First-principles data

tetragonal Ca2La2Ru (P4/mmm), neutral calcium vacancy (12-fold site), 30-atom simulation cell, with respect to the elemental phases
functional: HSE
remark: doubtful: it includes the strain energy of another functional's geometry
formation energy E_f: 0.8 eV

trigonal CN2Nb2V (P3m1), neutral interstitial nitrogen, 48-atom simulation cell, with respect to the elemental phases
functional: r2SCAN+rVV10
remark: doubtful: it includes the strain energy of another functional's geometry
formation energy E_f: 3.1 eV

Cs2GeSe4 (P-1), neutral Cs vacancy (site 1 of 2), 28-atom cell, from the pure elements
functional: HSE
remark: doubtful: it includes the strain energy of another functional's geometry
formation energy E_f: 4.0 eV

tetragonal La2Pd5Zn2 (P4/mmm), neutral lanthanum vacancy (16-fold site), 36-atom simulation cell, with respect to the elemental phases
functional: SOGGA
remark: doubtful: it includes the strain energy of another functional's geometry
formation energy E_f: 4.1 eV

tetragonal Mg5SrY4 (P4/mmm), neutral magnesium vacancy (site 3 of 3), 40-atom simulation cell, with respect to the elemental phases
functional: LDA
remark: doubtful: it includes the strain energy of another functional's geometry
formation energy E_f: 1.8 eV

HfNb2TiO8 (Pm), neutral Nb vacancy (site 2 of 2), 24-atom cell, from the pure elements
functional: GGA-PBEsol
formation energy E_f: 5.0 eV

Hf2Pt2S3Se5, neutral Se vacancy (site 3 of 3) in a sheet, 36-atom cell, from the pure elements
functional: LDA
remark: doubtful: it includes the strain energy of another functional's geometry
formation energy E_f: 1.8 eV

Cd6S2SeTe3 (P3m1), neutral Cd vacancy (site 6 of 6), 36-atom cell, from the pure elements
functional: GGA-PBEsol
formation energy E_f: 2.7 eV

tetragonal Al4MoNbNi2 (P-4m2), neutral nickel antisite on the aluminum site (next to 4 Al, 4 Nb and 4 Ni), 32-atom simulation cell, with respect to the elemental phases
functional: GGA-PBEsol
formation energy E_f: 0.3 eV

tetragonal AgAl2Cu2 (P4/mbm), neutral aluminum antisite on the silver site, 40-atom simulation cell, with respect to the elemental phases
functional: GGA-PBEsol
formation energy E_f: 0.4 eV

triclinic C7Hf5Ta2 (P-1), neutral hafnium antisite on the tantalum site, 28-atom simulation cell, with respect to the elemental phases
functional: GGA-PBEsol
remark: doubtful: it relaxed to a cell whose proportions differ from the given one's by over 8%
formation energy E_f: -0.5 eV

tetragonal Cu2MgRh (P4/mmm), neutral copper antisite on the rhodium site, 32-atom simulation cell, with respect to the elemental phases
functional: r²SCAN
formation energy E_f: 0.3 eV

tetragonal ordered Hf0.5Ti0.5N (I41/amd), neutral titanium vacancy, 32-atom simulation cell, with respect to the elemental phases
functional: r²SCAN
formation energy E_f: 2.2 eV

orthorhombic Pb3SSe3Sn (Amm2), neutral tin antisite on the sulfur site, 32-atom simulation cell, with respect to the elemental phases
functional: vdW-DF-C09
remark: doubtful: it includes the strain energy of another functional's geometry
formation energy E_f: 2.7 eV

hexagonal N2SSbTi4 (P-6m2), neutral nitrogen vacancy, 32-atom simulation cell, with respect to the elemental phases
functional: vdW-DF3-opt1
remark: doubtful: it includes the strain energy of another functional's geometry
formation energy E_f: 4.5 eV

tetragonal Ag2AuSn (P4/mmm), neutral silver vacancy, 32-atom simulation cell, with respect to the elemental phases
functional: GGA-PBEsol
formation energy E_f: 0.4 eV

Y3CuSiSe7 (P63), neutral Se interstitial, 24-atom cell, from the pure elements
functional: r²SCAN
formation energy E_f: 2.1 eV

tetragonal AuI4K5 (I4/mmm), neutral interstitial lithium atom, 30-atom simulation cell, with respect to the elemental phases
functional: SCAN+rVV10
remark: doubtful: it includes the strain energy of another functional's geometry
formation energy E_f: 0.9 eV

tetragonal AlAu2Zr3 (I41/amd), neutral aluminum antisite on the gold site, 48-atom simulation cell, with respect to the elemental phases
functional: AM05
remark: doubtful: it includes the strain energy of another functional's geometry
formation energy E_f: 0.0 eV

monoclinic GeO4Ti (Cm), neutral oxygen vacancy (site 5 of 8), 36-atom simulation cell, with respect to the elemental phases
functional: r²SCAN
formation energy E_f: 5.2 eV

rhombohedral CS4Se3Y8 (R-3m), neutral sulfur antisite on the selenium site, 32-atom simulation cell, with respect to the elemental phases
functional: PET-OMat-S (machine-learned potential)
formation energy E_f: -0.5 eV

tetragonal AcFeO4Sr (I4mm), neutral interstitial hydrogen atom, 35-atom simulation cell, with respect to the elemental phases
functional: r2SCAN+rVV10
remark: doubtful: it includes the strain energy of another functional's geometry
formation energy E_f: 0.6 eV

Nb6PdGa (Pm-3), neutral C interstitial, 32-atom cell, from the pure elements
functional: HSE
remark: doubtful: it includes the strain energy of another functional's geometry
formation energy E_f: 0.6 eV

tetragonal Bi3Pd12Zr (P4/mmm), neutral bismuth vacancy (site 2 of 2), 32-atom simulation cell, with respect to the elemental phases
functional: r²SCAN
formation energy E_f: 1.4 eV